DFT results

hybrid DFT (HSE06) run on Rb2NaNbO4 [I-42m, No. 121] finished: calculated direct gap E_g,dir = 4.952 eV
r²SCAN+rVV10 run on Hf5Pt4Au [P4/mmm, No. 123] finished: volume = 18.2 Å^3/atom
MACE-MPA-0 (machine-learned potential) run on CuFe3PtNi [Pm, No. 6] finished: G_VRH = 63.09 GPa, aggregate Young's modulus Y (VRH) = 168.3 GPa, Poisson's ratio (Hill) = 0.334, polycrystalline longitudinal elastic wave velocity v_l = 4.885 km/s, transverse sound velocity v_t of the polycrystalline aggregate = 2.438 km/s, elastic Debye temperature θ_D = 349.6 K
DFT (r2SCAN) run on MgLaNi2Sb2 [P-3m1, No. 164], keeping the MgLaNi2As2 lattice finished: calculated band-gap energy = 0.00 eV
PBEsol+SOC run on Lu2Mo2C3 [C2/m, No. 12], +0.75% equibiaxial strain in (001) finished: calculated band-gap energy = 0.00 eV
BEEF-vdW run on Y2ScNi9 [R-3m, No. 166], pressure: 6 GPa finished: net magnetization = 0.02 Bohr magnetons per atom
DFT-PBEsol run on TaCo4Ga3 [I4/mmm, No. 139] finished: net magnetization = 0.28 Bohr magnetons per atom
hybrid DFT (HSE06) run on BaNbS3 [Pm-3m, No. 221], ε_biax = +1.5% in the (001) plane, all other strains zero finished: DOS within ~0.2 eV of E_F = 0.238 states/eV per atom, strain energy E_s = 6.954 meV/atom, mean in-plane normal stress in the tension-positive convention = 3.113 GPa
DFT (r2SCAN) run on Sb2AsS2 [C2/m, No. 12], +1.5% equibiaxial strain in (100) finished: calculated direct gap E_g,dir = 0.656 eV
PET-OMAD-S (machine-learned potential) run on Ni3P-type Ta3Ge, +3% equibiaxial strain in (001) finished: volume = 17.6 Å^3/atom
PBE0@PBE run on ordered Hf0.5Zr0.5O2 [I4_1/a, No. 88] finished: calculated band-gap energy = 7.01 eV
DFT-PBEsol run on InGa6N5As2 [R3m, No. 160] finished: volume = 14.7 Å^3/atom